{"formula": "m-zirconia", "case": "vanadium atom occupying a zirconium lattice site, charge 0, spin 1/2, about C1 symmetry, nucleus: Zr with 7 O at 2.04 to 2.29 Å, 3.15 Å from the atom with the most spin", "xc": "DD-PBE0 on HSE06 geometries", "remark": "not checked against measurements", "⁹¹Zr quadrupole coupling constant C_Q [MHz]": -23.6}